First-principles data

r²SCAN predicts that Ag₂CO₃ (P2₁/m) (uniaxial strain ∥ [010]: -0.8%) has a longest O–X distance (X = first-shell neighbor) of 1.302 Å and a mean lateral strain ε_lat of 0.308 %.
GGA-PBE predicts that Ta₂O₅ (Pmm2) (uniaxial strain ∥ [010]: -1.6%) has a longest O–X distance (X = first-shell neighbor) of 2.156 Å and a mean lateral strain ε_lat of 0.318 %.
GGA-PBEsol gives BaSiO3 (Amm2) (-2% biaxial strain in the (001) plane) a longest O–X distance (X = first-shell neighbor) of 1.742 Å and a strain perpendicular to the (001) plane of 1.427 %.
GGA-PBEsol gives monoclinic HfO₂ (P2₁/c) (pressure: 3 GPa) a longest O–X distance (X = first-shell neighbor) of 2.202 Å and a volume change of -1.639 %.
GGA-PBEsol gives SnSiO4 (C2221) (+1% biaxial strain in the (001) plane) a longest O–X distance (X = first-shell neighbor) of 1.645 Å and a strain perpendicular to the (001) plane of -0.308 %.
DFT-LDA predicts that Mg₇ZnO₈ (Cmmm) has a longest O–X distance (X = first-shell neighbor) of 2.113 Å.
GGA-PBEsol gives wolframite-type ScTaO₄ (P2/c) (-0.8% biaxial strain parallel to (100)) a longest O–X distance (X = first-shell neighbor) of 2.160 Å and a strain perpendicular to the (100) plane of 0.869 %.
GGA-PBE predicts that MnSiCO (Cm) (-0.75% biaxial strain in the (001) plane) has a longest O–X distance (X = first-shell neighbor) of 1.766 Å and a strain perpendicular to the (001) plane of 0.343 %.
GGA-PBE gives GeSiO₄ (Cmmm) (uniaxial strain ∥ [100]: -1.2%) a longest O–X distance (X = first-shell neighbor) of 1.949 Å and a mean lateral strain ε_lat of 0.147 %.
GGA-PBEsol gives Ca₂Mg₂OF₆ (Pmmn) (+1% biaxial strain parallel to (001)) a longest O–X distance (X = first-shell neighbor) of 2.250 Å and a strain perpendicular to the (001) plane of -0.678 %.
r²SCAN gives YScTaNbO₈ (P2) (uniaxial strain ∥ [001]: -3.6%) a longest O–X distance (X = first-shell neighbor) of 2.488 Å and a mean lateral strain ε_lat of 1.217 %.
GGA-PBEsol predicts that In₂GeSiO₇ (Cm) (uniaxial strain ∥ [100]: -0.75%) has a longest O–X distance (X = first-shell neighbor) of 1.763 Å and a mean lateral strain ε_lat of 0.249 %.
r²SCAN predicts that LuAlHfO5 (Amm2) (at 2 GPa) has a longest O–X distance (X = first-shell neighbor) of 2.317 Å and a volume change of -1.172 %.
GGA-PBE predicts that TaNbO₅ (P2₁/m) (uniaxial strain ∥ [010]: +2.4%) has a longest O–X distance (X = first-shell neighbor) of 2.177 Å and a mean lateral strain ε_lat of -0.194 %.
r²SCAN gives HfNbTi₂O₈ (Pmmm) a longest O–X distance (X = first-shell neighbor) of 2.049 Å.
GGA-PBEsol predicts that Sn₂GeSiO₈ (P2/m) (+1.5% biaxial strain parallel to (001)) has a longest O–X distance (X = first-shell neighbor) of 2.284 Å and a strain perpendicular to the (001) plane of -1.717 %.
GGA-PBE gives SiTeO₄ (Cmmm) (pressure: 5 GPa) a longest O–X distance (X = first-shell neighbor) of 1.871 Å and a volume change of -2.493 %.
GGA-PBEsol predicts that SiO₂ (P1) (-2% biaxial strain parallel to (001)) has a longest O–X distance (X = first-shell neighbor) of 1.643 Å and a strain perpendicular to the (001) plane of 1.846 %.
rev-vdW-DF2 gives CuGaO₂ (Cmc2₁) (+3% biaxial strain parallel to (010)) a longest O–X distance (X = first-shell neighbor) of 2.203 Å and a strain perpendicular to the (010) plane of -3.172 %.
GGA-PBEsol predicts that Ti₂SO (Imm2) (uniaxial strain ∥ [100]: -1%) has a longest O–X distance (X = first-shell neighbor) of 2.183 Å and a mean lateral strain ε_lat of 0.291 %.
GGA-PBEsol gives Bi₂O₃ (Fdd2) (+2% biaxial strain parallel to (010)) a longest O–X distance (X = first-shell neighbor) of 2.272 Å and a strain perpendicular to the (010) plane of -1.432 %.
GGA-PBEsol predicts that HInO₂ (Pmn2₁) has a longest O–X distance (X = first-shell neighbor) of 1.404 Å.
GGA-PBEsol gives brookite TiO₂ (+1.2% biaxial strain parallel to (001)) a longest O–X distance (X = first-shell neighbor) of 2.052 Å and a strain perpendicular to the (001) plane of -1.241 %.
GGA-PBE predicts that ferberite (FeWO4) (P2/c) (-1.6% uniaxial strain along [001]) has a longest O–X distance (X = first-shell neighbor) of 2.137 Å and a mean lateral strain ε_lat of 0.504 %.
r²SCAN gives Mg₂CdZn₅O₈ (Cm) (+1% biaxial strain parallel to (001)) a longest O–X distance (X = first-shell neighbor) of 2.204 Å and a strain perpendicular to the (001) plane of -1.181 %.
GGA-PBE gives NbWO₄ (Pmn2₁) (+3.6% biaxial strain parallel to (001)) a longest O–X distance (X = first-shell neighbor) of 2.108 Å and a strain perpendicular to the (001) plane of -4.381 %.
GGA-PBEsol predicts that Ag₂GeO₂ (C2/c) (uniaxial strain ∥ [001]: +3%) has a longest O–X distance (X = first-shell neighbor) of 2.251 Å and a mean lateral strain ε_lat of -0.497 %.
PBE+D3(BJ) gives AuO₂ (Cmcm) (uniaxial strain ∥ [100]: -1.6%) a longest O–X distance (X = first-shell neighbor) of 1.980 Å and a mean lateral strain ε_lat of 0.917 %.
GGA-PBE predicts that Ga₃AlO₆ (Cm) (uniaxial strain ∥ [010]: +0.8%) has a longest O–X distance (X = first-shell neighbor) of 2.109 Å and a mean lateral strain ε_lat of -0.197 %.
GGA-PBE gives HfTiO₄ (I4̄m2) (sheared by +1.5% between the [110] and [001] axes) a longest O–X distance (X = first-shell neighbor) of 2.151 Å.
GGA-PBEsol predicts that SnGe2SiO8 (P-1) (+1% biaxial strain in the (001) plane) has a longest O–X distance (X = first-shell neighbor) of 2.072 Å and a strain perpendicular to the (001) plane of -0.672 %.
GGA-PBEsol gives alpha-MgSO₄ (uniaxial strain ∥ [010]: +0.8%) a longest O–X distance (X = first-shell neighbor) of 1.507 Å and a mean lateral strain ε_lat of -0.145 %.